gallium phosphide (GaP) in F-43m, Sn substituting for P at an intrinsic stacking fault (ISF) on (111), q = -1, with respect to the same defect in the bulk on the polar fault's low-energy side
functional: PBEsol on rescaled r2SCAN geometries (VASP)
remark: not checked against measurements; uncertain by about 0.005 eV from the potential step across the fault
E_site (hexagonal stacking, 0.4 Å from the fault midplane toward the anion face): -0.035 eV
E_seg (hexagonal stacking, 2.8 Å from the fault midplane toward the cation face): -0.030 eV

corundum-type gallium(III) oxide, substitutional copper impurity at the gallium site
functional: HSE06 hybrid DFT
remark: less sure for a partly filled d or f shell; a charge may not be stable; the carriers may be the host's own; the host's gap may be too narrow; this method missed its lab check
(2+/+) charge transition level above the VBM: 0.29 eV
(2+/+) charge transition level below the CBM: 4.35 eV

AlCl3 adsorbed on bare amorphous Al2O3, coverage 0.90 per nm², intact
functional: RPBE-D3//r2SCAN+rVV10
remark: not checked against measurements; partly dissociated, with a bond stretched by over 18%; one small patch, and a learned potential made the glass; counts from the monomer, though the vapour can be largely dimers; a bond of the surface opens
ΔE_ads (negative means binding): -3.15 eV

splitting of RuCl2(CO)2* into RuCl2(CO)* and CO* on the (0001) face of ruthenium with preadsorbed chlorine at 5.9 × 10¹⁴ cm⁻², 1.02 nm² surface supercell
functional: harmonic transition-state theory on RPBE//rev-vdW-DF2
remark: an adsorbed state may be short-lived; the barrier may be too high, as the path starts above the reactants' lowest state; the saddle has no imaginary mode on a rigid slab; the barrier may be too low, as DFT didn't follow the whole path; an earlier saddle may be higher
log10 of the reverse rate constant in s⁻¹ at 300 °C, per site at unit coverages: -5.0